Computed values

B3LYP-D4/C-PCM gives the aqueous cleavage of the Si-O bond of Si(OH)3-OH by OH⁻ (4 further explicit waters, etchant at 1 mol/L, associative path) (remark: this method missed its lab check) a Gibbs energy rise at 25 °C (between the two points that set ωB97M-V's barrier) of 63.9 kJ/mol.
B3LYP-D4/C-PCM predicts that Ge–O bond rupture upon HF₂⁻ attack on the Ge-silicate model compound GeF₃-OSi(OH)₃ in aqueous media (1 M etchant, 3 more waters treated explicitly, associative channel) (remark: this method missed its lab check) has a Gibbs energy rise at 25 °C (between the two points that set ωB97M-V's barrier) of 37.4 kJ/mol.
B3LYP-D4/C-PCM gives the aqueous-phase reaction of H₃PO₄, aided by H₃O⁺, with the silicon nitride model compound Si(NH₂)₂(OH)-N(SiH₃)₂ to break the Si–N bond (with 3 extra water molecules treated explicitly, 1 mol L⁻¹ preassembled etchant, via an associative pathway) (remark: this method missed its lab check; probably overstates the barrier, as another protonated group would leave first; ωB97M-V's Si-N barriers are far below those from measured etch rates) a Gibbs energy rise at 25 °C (between the two points that set ωB97M-V's barrier) of 63.6 kJ/mol.
B3LYP-D4/C-PCM gives the rupture of the Ti–N bond of Ti(OH)₃-NHTi(OH)₃ (a molecular model of the oxidised surface of titanium nitride) by the HF₂⁻ anion in water (pathway with the entering group first bound to the metal, at 1 M etchant with 3 more explicit waters) (remark: this method missed its lab check; the metal has fewer neighbors than in many solids, so may react far more easily than its film; the metal may hold too few waters; ωB97M-V's barriers on metals are below measured ones; forms with a further bridge, which can be much lower, were left out) a Gibbs energy rise at 25 °C (between the two points that set ωB97M-V's barrier) of 13.4 kJ/mol.